Simulation summary

At the HISS level, AlHf₄ [I4/m, tetragonal] shows an electronic DOS in a window of about ±0.2 eV centered on the Fermi energy of 0.842 states/eV per atom, a G_Hill of 56.37 GPa, a Young's modulus (Voigt–Reuss–Hill average) of 144.2 GPa, an elastic stiffness c11 of 157.7 GPa, an elastic stiffness c12 of 83.50 GPa and an elastic stiffness c13 of 85.18 GPa.